First-principles data

formula, symmetry, case, method, remark, specific surface energy [J/m2]
YTiNbIr2, I-4m2, "(100) surface, 6.5 Å film", r2SCAN+SOC, -, 2.06
ordered Hf2.5Ti0.5Rh2, No. 123, "(110) slab, 9.2 Å thin film", GGA-PBEsol, -, 1.79
GaAlBAs3, No. 44, "(100) slab, 7.5 Å thin film", GGA-PBEsol, -, 0.75
In3Sn, No. 221, "(111) slab, 13.6 Å thin film", GGA-PBEsol, -, 0.47
ordered LiNbSe1.5S0.5, No. 156, "(11-20) slab, 6.9 Å thin film", GGA-PBEsol, -, 1.43
Mo2O3, R-3c, "(11-20) surface, 9.3 Å film", GGA-PBEsol, -, 2.12
Sc3Se2S, No. 71, "(100) slab, 9.4 Å thin film", r2SCAN+SOC, -, 0.99
MgYNi2Si2, No. 164, "(10-10) slab, 17.4 Å thin film", vdW-DF-cx, doubtful: it includes the strain energy of another functional's geometry, 2.37
CaAg2Ga2, No. 129, "(100) slab, 6.4 Å thin film", GGA-PBEsol, -, 0.95
InBiSe2, R-3m, "(10-10) surface, 6.1 Å film", HSE, doubtful: it includes the strain energy of another functional's geometry, 0.18
Ti5C4O, No. 71, "(010) slab, 8.5 Å thin film", MACE-MPA-0 (machine-learned potential), -, 2.01
NaGeSb, No. 186, "(10-10) slab, 13.9 Å thin film", MS-PBEl, doubtful: it includes the strain energy of another functional's geometry, 0.63
Sc2CS, P63/mmc, "(11-20) surface, 6.8 Å film", HSE, doubtful: it includes the strain energy of another functional's geometry, 1.69
Hf2N2O, No. 11, "(010) slab, 6.8 Å thin film", HSE, -, 1.61
Ba2MgSO6, Fm-3m, "(110) surface, 5.5 Å film", GGA-PBEsol, -, 1.04
Zr6AlAs2, P-62m, "(10-10) surface, 19.0 Å film", PET-OMat-S (machine-learned potential), -, 1.38